First-principles data

According to DFT-r2SCAN, a neutral chromium self-interstitial (Cr<sub>i</sub>) in RbCrSe<sub>2</sub> in R-3m (28 atoms per supercell) has a calculated maximum bandgap in the neighbourhood of the Fermi energy of 0.575 eV and a calculated HOMO-LUMO energy gap ΔE<sub>HL</sub> of 0.369 eV.
According to r2SCAN-L, Co<sub>3</sub>NiSi<sub>8</sub> in P4/mmm has an electronic density of states near the Fermi level (within about 0.4 eV) of 0.279 states/eV per atom.
At the DFT-r2SCAN level, a substitutional gallium impurity at the germanium site (Ga<sub>Ge</sub>) in stannite Cu<sub>2</sub>CoGeS<sub>4</sub> (on 1 of 4 sublattice sites) (remark: not the ground state) shows a cell length a of 5.239 Å, a lattice parameter c of 10.56 Å, an average distance from the dopant site to its 4 nearest neighbors of 2.288 Å and a relative change in volume per atom of -0.132 %.
At the WC level, Y<sub>2</sub>PdGa (110) in P4/mmm (12.4 Å thick film) (remark: doubtful) shows an electronic density of states near the Fermi level (within about 0.2 eV) of 0.690 states/eV per atom.
At the optPBE-vdW level, a substitutional arsenic impurity at the selenium site (As<sub>Se</sub>) in Ba<sub>2</sub>RuO<sub>2</sub>Se<sub>2</sub> in C2/m (25% As-doped) shows a net spin magnetic moment per cell of 3 Bohr magnetons and a largest local spin magnetic moment μ<sub>spin</sub> of 1.341 Bohr magnetons.
According to DFT-r2SCAN, a neutral silicon vacancy defect (v<sub>Si</sub>) (site 2 of 3) in GeSi<sub>5</sub> in P2/c (48 atoms per supercell) has a calculated HOMO-LUMO energy gap ΔE<sub>HL</sub> of 0.000 eV.
At the r2SCAN+SOC level, a neutral Ti-on-Ga antisite (site 1 of 2) in Ti2Ga5 in P4/mbm (42-atom cell, Ga-rich) shows an E<sub>f</sub> of 2.50 eV.
According to N12-SX, Ba<sub>2</sub>PdPH (100) in P2<sub>1</sub>/m (13.0 Å thick film) has an ionisation energy of 1.58 eV.
At the DFT-r2SCAN level, the (11-20) surface of ZnWN2 in P63/mmc (5.8 Å film) shows an ionisation energy of 3.93 eV.
At the DFT-r2SCAN level, AgS<sub>2</sub> in Pa-3 shows an electronic density of states near the Fermi level (within about 0.4 eV) of 0.437 states/eV per atom.
According to r2SCAN+SOC, a neutral gold vacancy defect (v<sub>Au</sub>) (site 3 of 3) in Mg<sub>2</sub>Sc<sub>2</sub>Au<sub>3</sub>Zn in P-4m2 (pure-element reservoirs, 32-atom supercell) (remark: doubtful: it includes the strain energy of another functional's geometry) has an E<sub>f</sub> of 2.20 eV.
According to EAM (force field), Pd<sub>8</sub>Cu in I4/mmm has an isotropic shear modulus μ (Hill approximation) of 50.87 GPa, a VRH-averaged elastic modulus E of 140.1 GPa, an elastic stiffness coefficient c<sub>11</sub> of 273.6 GPa, an elastic stiffness coefficient c<sub>12</sub> of 124.8 GPa, an elastic stiffness coefficient c<sub>13</sub> of 169.8 GPa and an elastic stiffness coefficient c<sub>33</sub> of 226.7 GPa.